DFT results

Q: What does detailed balance with unit sticking on r²SCAN+rVV10//rev-vdW-DF2 give for surface-bound SiCl2 on silicon-terminated NbSi2(10-12) (remark: the same calculation in rev-vdW-DF2 missed its lab check on binding energies)?
A: The log₁₀ of the desorption rate coefficient in s⁻¹ at 200 °C is -7.4, the log₁₀ of the desorption rate coefficient in s⁻¹ at 300 °C is -3.3 and the log₁₀ of the desorption rate coefficient in s⁻¹ at 400 °C is -0.4.

Task: estimate the detailed balance with unit sticking on rev-vdW-DF2 result for CH3 adsorbate on Ru/Si-terminated RuSi(110) in the CsCl structure (remark: this method missed its lab check on binding energies).
Answer: log₁₀ of the desorption rate coefficient in s⁻¹ at 200 °C -2.7, log₁₀ of the desorption rate coefficient in s⁻¹ at 300 °C 0.5 and log₁₀ of the desorption rate coefficient in s⁻¹ at 400 °C 2.7

Q: What does detailed balance with unit sticking on rev-vdW-DF2 give for Al(hfac)(CH3)2 adsorbed on Rh(211) (hfac: hexafluoroacetylacetonate) (remark: this method missed its lab check on binding energies; some starts fell apart, so it may be short-lived)?
A: The log₁₀ of the desorption rate coefficient in s⁻¹ at 200 °C is -9.1, the log₁₀ of the desorption rate coefficient in s⁻¹ at 300 °C is -4.1 and the log₁₀ of the desorption rate coefficient in s⁻¹ at 400 °C is -0.6.

Task: estimate the detailed balance with unit sticking on optB88-vdW//rev-vdW-DF2 result for surface-bound CH3CH2CH3 on silicon-terminated TaSi2(10-12) (remark: the same calculation in rev-vdW-DF2 missed its lab check on binding energies).
Answer: log₁₀ of the desorption rate coefficient in s⁻¹ at 200 °C 11.0, log₁₀ of the desorption rate coefficient in s⁻¹ at 300 °C 11.6 and log₁₀ of the desorption rate coefficient in s⁻¹ at 400 °C 11.9

Task: estimate the detailed balance with unit sticking on r²SCAN+rVV10//rev-vdW-DF2 result for the Mo2N(001) slab (β phase, Mo/N termination) with PF3 adsorbed (remark: the same calculation in rev-vdW-DF2 missed its lab check on binding energies; some starts fell apart, so it may be short-lived).
Answer: log₁₀ of the desorption rate coefficient in s⁻¹ at 200 °C -2.2, log₁₀ of the desorption rate coefficient in s⁻¹ at 300 °C 1.0 and log₁₀ of the desorption rate coefficient in s⁻¹ at 400 °C 3.2

Task: estimate the detailed balance with unit sticking on RPBE//rev-vdW-DF2 result for WOCl2 on W(110) (remark: the same calculation in rev-vdW-DF2 missed its lab check on binding energies; may be bound too weakly, as this method favours another spin; some starts fell apart, so it may be short-lived).
Answer: log₁₀ of the desorption rate coefficient in s⁻¹ at 200 °C -20.7, log₁₀ of the desorption rate coefficient in s⁻¹ at 300 °C -13.9 and log₁₀ of the desorption rate coefficient in s⁻¹ at 400 °C -9.1

Task: estimate the detailed balance with unit sticking on RPBE//rev-vdW-DF2 result for CO2 adsorbed on Hf/N-terminated HfN(100) (remark: the same calculation in rev-vdW-DF2 missed its lab check on binding energies; the program warned about an electronic state).
Answer: log₁₀ of the desorption rate coefficient in s⁻¹ at 200 °C 5.0, log₁₀ of the desorption rate coefficient in s⁻¹ at 300 °C 6.9 and log₁₀ of the desorption rate coefficient in s⁻¹ at 400 °C 8.2

Task: estimate the detailed balance with unit sticking on r²SCAN+rVV10//rev-vdW-DF2 result for CH3C(O)CHCCH2 adsorbed on Al/Ir-terminated IrAl(110) (remark: the same calculation in rev-vdW-DF2 missed its lab check on binding energies).
Answer: log₁₀ of the desorption rate coefficient in s⁻¹ at 200 °C -11.7, log₁₀ of the desorption rate coefficient in s⁻¹ at 300 °C -6.3 and log₁₀ of the desorption rate coefficient in s⁻¹ at 400 °C -2.5

Task: estimate the detailed balance with unit sticking on optB88-vdW//rev-vdW-DF2 result for adsorbed [Ir(acac)3] on the (211) surface of iridium (acac: acetylacetonate) (remark: the same calculation in rev-vdW-DF2 missed its lab check on binding energies).
Answer: log₁₀ of the desorption rate coefficient in s⁻¹ at 200 °C -13.7, log₁₀ of the desorption rate coefficient in s⁻¹ at 300 °C -7.6 and log₁₀ of the desorption rate coefficient in s⁻¹ at 400 °C -3.3

Q: What does detailed balance with unit sticking on optB88-vdW//rev-vdW-DF2 give for adsorbed HN(CH3)2 on N/Ti-terminated TiN(100) (remark: the same calculation in rev-vdW-DF2 missed its lab check on binding energies)?
A: The log₁₀ of the desorption rate coefficient in s⁻¹ at 200 °C is 5.9, the log₁₀ of the desorption rate coefficient in s⁻¹ at 300 °C is 7.7 and the log₁₀ of the desorption rate coefficient in s⁻¹ at 400 °C is 9.0.

Task: estimate the detailed balance with unit sticking on r²SCAN+rVV10//rev-vdW-DF2 result for surface-bound SiCl3CH3 on silicon-terminated Mo3Si(110) (remark: the same calculation in rev-vdW-DF2 missed its lab check on binding energies).
Answer: log₁₀ of the desorption rate coefficient in s⁻¹ at 200 °C 11.2, log₁₀ of the desorption rate coefficient in s⁻¹ at 300 °C 12.0 and log₁₀ of the desorption rate coefficient in s⁻¹ at 400 °C 12.5

Task: estimate the detailed balance with unit sticking on r²SCAN+rVV10//rev-vdW-DF2 result for surface-bound Al(C2H5)Br2 on aluminum-terminated Al3Ti(110) (remark: the same calculation in rev-vdW-DF2 missed its lab check on binding energies; some starts fell apart, so it may be short-lived).
Answer: log₁₀ of the desorption rate coefficient in s⁻¹ at 200 °C -3.0, log₁₀ of the desorption rate coefficient in s⁻¹ at 300 °C 0.6 and log₁₀ of the desorption rate coefficient in s⁻¹ at 400 °C 3.0

Task: estimate the detailed balance with unit sticking on rev-vdW-DF2 result for surface-bound HCHO on aluminum-terminated RuAl(100) (remark: this method missed its lab check on binding energies).
Answer: log₁₀ of the desorption rate coefficient in s⁻¹ at 200 °C -2.6, log₁₀ of the desorption rate coefficient in s⁻¹ at 300 °C 0.7 and log₁₀ of the desorption rate coefficient in s⁻¹ at 400 °C 3.1

Q: What does detailed balance with unit sticking on r²SCAN+rVV10//rev-vdW-DF2 give for CH3NH2 adsorbed on Si-terminated PtSi(011) (axes b < a < c) (remark: the same calculation in rev-vdW-DF2 missed its lab check on binding energies)?
A: The log₁₀ of the desorption rate coefficient in s⁻¹ at 200 °C is -0.9, the log₁₀ of the desorption rate coefficient in s⁻¹ at 300 °C is 2.1 and the log₁₀ of the desorption rate coefficient in s⁻¹ at 400 °C is 4.2.

Q: What does detailed balance with unit sticking on RPBE//rev-vdW-DF2 give for PH3 adsorbed on Si-terminated CoSi2(111) (remark: the same calculation in rev-vdW-DF2 missed its lab check on binding energies)?
A: The log₁₀ of the desorption rate coefficient in s⁻¹ at 200 °C is 9.7, the log₁₀ of the desorption rate coefficient in s⁻¹ at 300 °C is 10.9 and the log₁₀ of the desorption rate coefficient in s⁻¹ at 400 °C is 11.7.

Q: What does detailed balance with unit sticking on r²SCAN+rVV10//rev-vdW-DF2 give for CH3C(CH2)CH3 adsorbed on Al/Co-terminated CoAl(110) (remark: the same calculation in rev-vdW-DF2 missed its lab check on binding energies; the slab's lower magnetic state isn't used)?
A: The log₁₀ of the desorption rate coefficient in s⁻¹ at 200 °C is 2.5, the log₁₀ of the desorption rate coefficient in s⁻¹ at 300 °C is 5.2 and the log₁₀ of the desorption rate coefficient in s⁻¹ at 400 °C is 7.1.

Q: What does detailed balance with unit sticking on RPBE//rev-vdW-DF2 give for BH2Cl on Mo(110) (remark: the same calculation in rev-vdW-DF2 missed its lab check on binding energies)?
A: The log₁₀ of the desorption rate coefficient in s⁻¹ at 200 °C is -3.4, the log₁₀ of the desorption rate coefficient in s⁻¹ at 300 °C is 0.2 and the log₁₀ of the desorption rate coefficient in s⁻¹ at 400 °C is 2.7.

Q: What does detailed balance with unit sticking on optB88-vdW//rev-vdW-DF2 give for I2 adsorbed on Si-terminated hexagonal MoSi2(10-11) (remark: the same calculation in rev-vdW-DF2 missed its lab check on binding energies; some starts fell apart, so it may be short-lived)?
A: The log₁₀ of the desorption rate coefficient in s⁻¹ at 200 °C is 5.5, the log₁₀ of the desorption rate coefficient in s⁻¹ at 300 °C is 7.2 and the log₁₀ of the desorption rate coefficient in s⁻¹ at 400 °C is 8.4.

Task: estimate the detailed balance with unit sticking on optB88-vdW//rev-vdW-DF2 result for SiCl3I* on Si-terminated C54-TiSi2(111) (remark: the same calculation in rev-vdW-DF2 missed its lab check on binding energies).
Answer: log₁₀ of the desorption rate coefficient in s⁻¹ at 200 °C 11.2, log₁₀ of the desorption rate coefficient in s⁻¹ at 300 °C 12.1 and log₁₀ of the desorption rate coefficient in s⁻¹ at 400 °C 12.6

Task: estimate the detailed balance with unit sticking on rev-vdW-DF2 result for adsorbed CH3N(CH3)CH2C(CH3)O on Ni/Si-terminated NiSi(111) (remark: this method missed its lab check on binding energies).
Answer: log₁₀ of the desorption rate coefficient in s⁻¹ at 200 °C -7.2, log₁₀ of the desorption rate coefficient in s⁻¹ at 300 °C -2.3 and log₁₀ of the desorption rate coefficient in s⁻¹ at 400 °C 1.1

Task: estimate the detailed balance with unit sticking on optB88-vdW//rev-vdW-DF2 result for AlCl3 on Al-terminated gamma-TiAl(110) (remark: the same calculation in rev-vdW-DF2 missed its lab check on binding energies).
Answer: log₁₀ of the desorption rate coefficient in s⁻¹ at 200 °C -4.1, log₁₀ of the desorption rate coefficient in s⁻¹ at 300 °C -0.5 and log₁₀ of the desorption rate coefficient in s⁻¹ at 400 °C 1.9

Q: What does detailed balance with unit sticking on rev-vdW-DF2 give for Ti(N(CH3)2)4 adsorbed on Si-terminated TiSi(210) (axes b < c < a) (remark: this method missed its lab check on binding energies; some starts fell apart, so it may be short-lived)?
A: The log₁₀ of the desorption rate coefficient in s⁻¹ at 200 °C is 3.0, the log₁₀ of the desorption rate coefficient in s⁻¹ at 300 °C is 6.3 and the log₁₀ of the desorption rate coefficient in s⁻¹ at 400 °C is 8.5.

Task: estimate the detailed balance with unit sticking on r²SCAN+rVV10//rev-vdW-DF2 result for cyclo[CH2CH2CH2CH2CHCH] on Si-terminated tetragonal WSi2(112) (remark: the same calculation in rev-vdW-DF2 missed its lab check on binding energies).
Answer: log₁₀ of the desorption rate coefficient in s⁻¹ at 200 °C 2.2, log₁₀ of the desorption rate coefficient in s⁻¹ at 300 °C 4.9 and log₁₀ of the desorption rate coefficient in s⁻¹ at 400 °C 6.8

Task: estimate the detailed balance with unit sticking on r²SCAN+rVV10//rev-vdW-DF2 result for RuCp2 adsorbed on Ru(10-11) (remark: the same calculation in rev-vdW-DF2 missed its lab check on binding energies).
Answer: log₁₀ of the desorption rate coefficient in s⁻¹ at 200 °C -1.2, log₁₀ of the desorption rate coefficient in s⁻¹ at 300 °C 1.9 and log₁₀ of the desorption rate coefficient in s⁻¹ at 400 °C 3.9

Task: estimate the detailed balance with unit sticking on r²SCAN+rVV10//rev-vdW-DF2 result for AlCpI2 adsorbed on Al/Rh-terminated RhAl(110) (remark: the same calculation in rev-vdW-DF2 missed its lab check on binding energies; some starts fell apart, so it may be short-lived).
Answer: log₁₀ of the desorption rate coefficient in s⁻¹ at 200 °C -17.6, log₁₀ of the desorption rate coefficient in s⁻¹ at 300 °C -11.2 and log₁₀ of the desorption rate coefficient in s⁻¹ at 400 °C -6.7

Task: estimate the detailed balance with unit sticking on rev-vdW-DF2 result for surface-bound AlH2Cl on aluminum-terminated Al3Ta(110) (remark: this method missed its lab check on binding energies).
Answer: log₁₀ of the desorption rate coefficient in s⁻¹ at 200 °C -4.5, log₁₀ of the desorption rate coefficient in s⁻¹ at 300 °C -0.8 and log₁₀ of the desorption rate coefficient in s⁻¹ at 400 °C 1.8

Task: estimate the detailed balance with unit sticking on RPBE//rev-vdW-DF2 result for CoCl2 on Co(0001) (remark: the same calculation in rev-vdW-DF2 missed its lab check on binding energies).
Answer: log₁₀ of the desorption rate coefficient in s⁻¹ at 200 °C -3.5, log₁₀ of the desorption rate coefficient in s⁻¹ at 300 °C 0.0 and log₁₀ of the desorption rate coefficient in s⁻¹ at 400 °C 2.5

Q: What does detailed balance with unit sticking on rev-vdW-DF2 give for SiCl2 on Ni(111) (remark: this method missed its lab check on binding energies)?
A: The log₁₀ of the desorption rate coefficient in s⁻¹ at 200 °C is -12.9, the log₁₀ of the desorption rate coefficient in s⁻¹ at 300 °C is -7.8 and the log₁₀ of the desorption rate coefficient in s⁻¹ at 400 °C is -4.3.

Task: estimate the detailed balance with unit sticking on RPBE//rev-vdW-DF2 result for NH3/HfSi(210) (Si termination, lattice parameters b < c < a) (remark: the same calculation in rev-vdW-DF2 missed its lab check on binding energies).
Answer: log₁₀ of the desorption rate coefficient in s⁻¹ at 200 °C 6.7, log₁₀ of the desorption rate coefficient in s⁻¹ at 300 °C 8.1 and log₁₀ of the desorption rate coefficient in s⁻¹ at 400 °C 9.1

Task: estimate the detailed balance with unit sticking on r²SCAN+rVV10//rev-vdW-DF2 result for N2 on Cu(111) (remark: the same calculation in rev-vdW-DF2 missed its lab check on binding energies).
Answer: log₁₀ of the desorption rate coefficient in s⁻¹ at 200 °C 12.2, log₁₀ of the desorption rate coefficient in s⁻¹ at 300 °C 12.2 and log₁₀ of the desorption rate coefficient in s⁻¹ at 400 °C 12.2

Task: estimate the detailed balance with unit sticking on r²SCAN+rVV10//rev-vdW-DF2 result for PH3 on Ni-terminated δ-Ni2Si(100), indexed with b < a < c (remark: the same calculation in rev-vdW-DF2 missed its lab check on binding energies).
Answer: log₁₀ of the desorption rate coefficient in s⁻¹ at 200 °C -1.9, log₁₀ of the desorption rate coefficient in s⁻¹ at 300 °C 1.1 and log₁₀ of the desorption rate coefficient in s⁻¹ at 400 °C 3.1

Q: What does detailed balance with unit sticking on rev-vdW-DF2 give for surface-bound SiF4 on silicon-terminated NiSi2(111) (remark: this method missed its lab check on binding energies)?
A: The log₁₀ of the desorption rate coefficient in s⁻¹ at 200 °C is 13.2, the log₁₀ of the desorption rate coefficient in s⁻¹ at 300 °C is 13.4 and the log₁₀ of the desorption rate coefficient in s⁻¹ at 400 °C is 13.4.